## bare Cu(111), O atom (bonded to Ru) of intact adsorbed RuO4, coverage 1.14 per nm²
RPBE ΔSCF on r2SCAN+rVV10 geometries results
remark: not checked against measurements; a charge-transfer final state, so the main line may lie higher
O 1s binding energy shift relative to O bonded to Ru in gas-phase RuO₄ (work function of the adsorbate-free surface added): -4.87 eV